Computed values

orthorhombic potassium niobate, point defect Si_O (6-fold site), 1 in every 18 substituted
functional: BLYP
total spin moment m_s of the cell: 2 μ_B

monoclinic Ti2V2C3 (space group No. 12), (001) slab, thickness t = 14.8 Å
functional: PBEsol
electron work function: 3.74 eV

Na2Li2PbSb2 (space group R-3m), (10-11) surface, 8.4 Å film
functional: MS2
electron affinity χ: 3.25 eV

monoclinic La3LuTe2SeS (space group No. 6)
functional: PET-OMAD-S (machine-learned potential)
v_t (polycrystal): 1.747 km/s
Debye temperature from elastic constants: 192.9 K